Calculated properties

Q: What does r2SCAN+U give for Mn<sub>2</sub>Pt<sub>3</sub>O<sub>8</sub> in R-3m, #166?
A: The formation energy is -1.04 eV/atom.